Computed values

Q: What does PBEsol give for Na2LiAgAu2C6 [No. 5] (remark: doubtful)?
A: The hole effective mass (harmonic mean over directions) is 1.073 m0.

Q: What does BEEF-vdW give for MgHgGe2As4 [No. 82] (uniaxially strained by +2.4% along [001]) (remark: without LO-TO splitting)?
A: The highest phonon wavenumber at q = 0 (without LO–TO splitting) is 274 cm⁻¹.

Q: What does vdW-DF2 give for CoNi8 [No. 139]?
A: The net spin moment is 0.73 μ_B/atom.

Task: estimate the r²SCAN+D3(BJ)-ATM result for zinc-blende ZnTe (applied [001]–[110] shear of +3%).
Answer: strain-induced change in total energy 2.713 meV per atom and shear stress 1.028 GPa

Task: estimate the r²SCAN+SOC result for TiZrTa2Ge2 [No. 107].
Answer: electronic density of states near the Fermi level (within about 0.2 eV) 0.470 states/eV per atom

Task: estimate the r²SCAN+D3(BJ) result for GaPO4 [F-43m].
Answer: formation energy -2.22 eV/atom
As measured, GaPO4 (trigonal, P3121) has a formation enthalpy of -1413 kJ/mol.

Q: What does HSE06 give for Ti2Pt2GeSi [No. 160] (uniaxially strained by -1.5% along [0001])?
A: The theoretical bandgap is 1.60 eV.

Q: What does r²SCAN give for MgO2 [No. 205] (uniaxially strained by -3% along [001])?
A: The V/N is 9.3 Å³ per atom.

Q: What does HSE06+BSE give for GaN [No. 36]?
A: The n(589 nm) with excitonic effects is 2.415.
As measured, GaN (wurtzite, P63mc) has a refractive index of 2.35 (at 1000 nm).

Q: What does r²SCAN give for Bi2TaNbO8 [No. 3] (remark: doubtful)?
A: The electron effective mass m* is 1.55 m0.

Q: What does PBEsol give for Sc3Pb [P63/mmc]?
A: The minimum optical phonon frequency ω_min at the Γ point (imaginary modes negative) is 74.50 cm⁻¹.

Task: estimate the BEEF-vdW result for Sc2NO [No. 166].
Answer: in-plane ρ0 × λ (⊥ c) 10.18 10⁻¹⁶ Ω m² and bulk resistivity × MFP, c direction 14.42 10⁻¹⁶ Ω m²

Q: What does r²SCAN give for TiCu3Al4 [No. 123] (cell parameters taken from TiCu3Zn4)?
A: The electronic density of states near the Fermi level (within about 0.2 eV) is 0.557 states/eV per atom.

Q: What does HSE06+D3 give for ScBrI2 [Cm]?
A: The theoretical bandgap is 3.51 eV.

Q: What does r²SCAN give for Ba2SrNiO4 [C2/c]?
A: The V/N is 17.4 Å³ per atom.

Q: What does r²SCAN give for Rb2TlSbO4 [No. 44] (remark: doubtful)?
A: The hole effective mass (harmonic mean over directions) is 1.249 m0.